Computed values

Stillinger-Weber (force field) gives Cd3ZnSe3Te in Cm a shear modulus (Hill average) of 28.48 GPa, a Young's modulus (Hill average) of 72.84 GPa, a Poisson's ratio (Hill average) of 0.279, a longitudinal speed of sound in a polycrystal of 4.028 km/s, a transverse speed of sound in a polycrystal of 2.231 km/s and an elastic Debye temperature of 244.2 K. SevenNet-0+D3(BJ) (machine-learned potential) gives Ba3Sr2N2S2 in Cm a shear modulus (Hill average) of 14.61 GPa, a Young's modulus (Hill average) of 38.33 GPa, a highest zone-centre vibration of the computed cell of 313.1 cm⁻¹, an energy of mixing from Sr5N2S2 and Ba5N2S2 in the C2/m structure of 18.42 meV/atom, a Poisson's ratio (Hill average) of 0.312 and a longitudinal speed of sound in a polycrystal of 3.503 km/s.